Relaxed structures from a DFT study of Ru substituting for Ni at the Σ7 (321)[-111] symmetric tilt grain boundary in CsCl-type NiAl

They can include metastable forms and reference structures, such as a clean host or a free molecule. Learned potentials proposed many of the starting structures, and made any amorphous part.

A bicrystal and its third vector (Al102Ni101Ru), relaxed in r2SCAN:
204
Lattice="8.267 -6.1864 -0.0034 6.6136 6.1864 0.0006 -0.0049 0.008 26.5015" pbc="T T T"
Ni 4.89 -1.066 0.621
Ni 9.85 -1.064 0.617
Al 2.416 -1.018 0.622
Al 7.374 -1.023 0.623
Al 12.335 -1.018 0.62
Ni 6.542 5.126 0.619
Al 7.395 -4.941 1.095
Al 4.089 1.244 1.098
Al 9.051 1.239 1.08
Ni 1.607 1.288 1.195
Ni 6.565 1.285 1.189
Ni 11.526 1.286 1.205
Ni 6.428 -2.777 2.076
Ni 11.391 -2.775 2.076
Al 3.993 -2.745 2.136
Al 8.957 -2.742 2.144
Al 5.647 3.442 2.136
Ni 8.082 3.405 2.062
Al 0.765 -0.5 2.795
Ni 3.259 -0.471 2.779
Al 5.725 -0.499 2.801
Ni 8.221 -0.47 2.776
Al 10.685 -0.502 2.798
Ni 13.182 -0.476 2.778
Ni 8.138 -4.51 3.527
Ni 4.838 1.679 3.533
Ni 9.797 1.672 3.53
Al 2.368 1.673 3.56
Al 7.328 1.673 3.553
Al 12.289 1.672 3.563
Al 7.339 -2.285 4.326
Al 12.303 -2.287 4.323
Ni 6.536 3.89 4.349
Al 8.992 3.897 4.314
Ni 4.871 -2.293 4.361
Ni 9.835 -2.294 4.372
Ni 1.572 -0.09 5.069
Al 4.05 -0.076 5.095
Ni 6.533 -0.074 5.08
Al 9.006 -0.08 5.091
Ni 11.493 -0.087 5.078
Al 13.968 -0.083 5.092
Al 8.993 -4.077 5.848
Ni 6.52 -4.06 5.867
Ni 3.218 2.134 5.864
Al 5.693 2.127 5.872
Ni 8.172 2.131 5.853
Al 10.652 2.114 5.859
Ni 3.236 -1.874 6.605
Ni 8.209 -1.861 6.623
Al 5.711 -1.842 6.627
Ni 4.872 4.338 6.614
Al 7.354 4.331 6.637
Al 10.676 -1.842 6.656
Al 2.364 0.35 7.34
Ni 8.135 -5.843 7.401
Ni 4.832 0.361 7.406
Al 7.328 0.368 7.364
Ni 9.789 0.357 7.385
Al 12.277 0.356 7.366
Ni 9.818 -3.615 8.149
Ni 4.862 -3.577 8.184
Al 7.349 -3.619 8.15
Al 4.042 2.577 8.153
Ni 6.527 2.603 8.22
Al 8.993 2.558 8.159
Ni 6.593 -1.425 8.886
Ni 8.249 4.765 8.904
Al 4.079 -1.385 8.951
Al 9.053 -1.401 8.97
Ni 11.541 -1.407 9.006
Al 5.723 4.805 8.972
Al 8.955 -5.453 9.637
Al 5.658 0.726 9.644
Ni 3.11 0.772 9.596
Al 10.61 0.783 9.62
Ni 13.046 0.819 9.604
Ni 8.098 0.726 9.651
Al 10.704 -3.154 10.43
Ni 8.223 -3.133 10.427
Ni 4.914 3.032 10.418
Ni 9.87 3.078 10.419
Al 5.722 -3.036 10.488
Al 7.379 3.155 10.5
Al 2.486 -1.001 11.421
Al 7.382 -1.004 11.432
Al 12.447 -1.003 11.443
Ru 9.919 -0.981 11.463
Al 7.369 -4.962 11.731
Ni 1.584 1.248 11.748
Al 4.061 1.208 11.731
Ni 6.534 1.282 11.743
Al 9.009 1.276 11.745
Ni 11.515 1.272 11.739
Ni 5.036 -0.934 11.934
Ni 6.709 5.261 11.935
Ni 6.575 -2.973 12.812
Ni 11.549 -2.965 12.764
Al 4.065 -2.926 12.774
Al 9.021 -2.922 12.769
Ni 8.244 3.247 12.817
Al 5.716 3.263 12.78
Ni 8.318 -5.097 13.874
Al 2.528 1.044 13.881
Al 7.479 1.044 13.885
Al 12.449 1.042 13.881
Ni 5.009 1.079 13.876
Ni 9.97 1.087 13.871
Al 10.764 -1.211 14.27
Al 5.813 -1.224 14.352
Al 7.461 4.97 14.361
Ni 3.334 -1.259 14.451
Ni 8.3 -1.261 14.464
Ni 13.249 -1.26 14.45
Ni 6.779 -3.386 15.332
Ni 3.471 2.815 15.309
Ni 8.435 2.803 15.331
Al 9.215 -3.418 15.386
Al 5.906 2.763 15.397
Al 10.869 2.764 15.395
Ni 1.68 0.497 16.035
Ni 6.641 0.493 16.04
Ni 11.598 0.484 16.024
Al 4.175 0.529 16.056
Al 9.138 0.529 16.054
Al 14.096 0.526 16.057
Ni 5.067 -1.652 16.785
Al 7.535 -1.65 16.815
Al 2.573 -1.647 16.813
Ni 10.029 -1.647 16.759
Al 12.492 -1.65 16.807
Ni 6.715 4.534 16.784
Al 5.867 -3.879 17.574
Ni 8.334 -3.87 17.616
Al 2.561 2.315 17.569
Ni 5.023 2.32 17.621
Al 7.521 2.313 17.578
Ni 9.986 2.321 17.621
Al 0.89 0.103 18.349
Ni 3.367 0.109 18.328
Ni 8.325 0.107 18.327
Al 10.809 0.103 18.343
Ni 13.285 0.103 18.329
Al 5.849 0.104 18.352
Al 4.208 -2.089 19.118
Ni 6.684 -2.105 19.116
Al 9.17 -2.089 19.11
Ni 11.645 -2.104 19.109
Al 5.861 4.096 19.12
Ni 8.337 4.084 19.119
Al 7.493 -4.316 19.889
Ni 9.965 -4.292 19.856
Al 4.186 1.872 19.893
Ni 6.658 1.892 19.867
Al 9.146 1.871 19.894
Ni 11.616 1.89 19.863
Al 2.576 -0.332 20.604
Al 7.538 -0.334 20.604
Ni 10.03 -0.324 20.65
Al 12.496 -0.335 20.601
Ni 5.071 -0.323 20.66
Ni 6.724 5.862 20.659
Ni 8.338 -2.581 21.445
Al 5.858 -2.542 21.405
Al 10.818 -2.541 21.399
Al 7.512 3.645 21.406
Ni 9.993 3.606 21.449
Ni 5.033 3.603 21.452
Al 9.125 -4.772 22.218
Ni 6.603 -4.742 22.164
Ni 3.296 1.446 22.167
Al 5.818 1.413 22.225
Ni 8.257 1.443 22.175
Al 10.776 1.411 22.227
Ni 1.827 -0.76 22.856
Ni 6.786 -0.764 22.856
Ni 11.747 -0.765 22.853
Al 4.248 -0.71 22.892
Al 9.208 -0.714 22.887
Al 5.901 5.477 22.891
Al 7.473 -3.113 23.742
Ni 4.988 -3.013 23.67
Ni 9.949 -3.01 23.665
Al 4.165 3.071 23.746
Al 9.124 3.081 23.739
Ni 6.641 3.179 23.668
Al 2.435 1.037 24.677
Al 7.389 1.038 24.678
Al 12.36 1.035 24.67
Ni 3.342 -1.234 24.983
Al 5.829 -1.186 24.981
Ni 8.301 -1.23 24.981
Al 10.79 -1.184 24.978
Ni 13.26 -1.234 24.979
Al 7.482 5.003 24.982
Ni 9.789 0.973 25.104
Ni 8.136 -5.219 25.152
Ni 4.827 0.964 25.162
Al 9.116 -3.223 26.017
Al 5.811 2.964 26.019
Ni 8.244 2.991 26.048
Al 10.77 2.955 26.018
Ni 6.587 -3.196 26.051
Ni 3.28 2.993 26.056
